Calculated properties

Compound, Space group, System, Functional, Result
VPd2Au, No. 69, -, DFT (r2SCAN), density of states within about 0.4 eV of the Fermi level 0.636 states/eV per atom; highest zone-centre vibration of the computed cell 214.2 cm⁻¹; largest spin moment on one atom 2.109 μB
Cu2HgSnSTe3, No. 8, at 1.5 GPa, SG4, density of states within about 0.2 eV of the Fermi level 0.072 states/eV per atom